First-principles data

[r2SCAN meta-GGA] K2SrCaF6 in P21/c: cell volume per atom = 17.7 Å3/atom
[r2SCAN+rVV10] Ag3BaBi2 in C2/m, #12: cell volume per atom = 27.2 Å3/atom
[r2SCAN meta-GGA] B2Fr3Li2NaO6 in P-1, #2: cell volume per atom = 17.7 Å3/atom
[r2SCAN+rVV10] LiNp2I8 in P-1: cell volume per atom = 42.5 Å3/atom